| compound | case | method | remark | result |
|---|---|---|---|---|
| baddeleyite-type hafnium dioxide | (Mg_Hf + Ti_Hf) complex, net spin 0 μB at charge -2 and 1 μB at charge -3 | DFT-HSE06 | the pair isn't bound at some charges | charge-state transition level (2-/3-) referenced to the VBM 4.37 eV; charge-state transition level (2-/3-) under the CBM 1.35 eV |
| AlH₃F(ads) → AlH₃(ads) + F(ads) on Al-terminated D023-ZrAl₃(110) | - | r²SCAN+rVV10//rev-vdW-DF2 | this method puts whole depositions too far uphill | ΔE of reaction with adsorbates at infinite separation -0.26 eV |
| the aqueous reaction HF + Ge(GeH3)2(OGeH3)2 → GeF(GeH3)(OGeH3)2 + GeH4 | undissociated molecules at 1 mol/L in pure water, no explicit solvent | r²SCAN-D4/SMD//B3LYP-D4 | checked against only a few measurements; the continuum hydrates HF too weakly | Gibbs free energy of reaction at 25 °C -57.6 kJ mol⁻¹ |
| Ge(100)-(2×1):H (one H on each dimer atom) with 4.7 H per nm² replaced by F | 1.28 nm² cell | r²SCAN+rVV10 | from a provisional projection | avg. ICOHP (Ge–Ge back bonds, intact), before modification, surface Ge binding 1 added F -5.08 eV; mean ICOHP per intact Ge–Ge back bond in the modified surface, surface Ge carrying 1 added F -5.14 eV |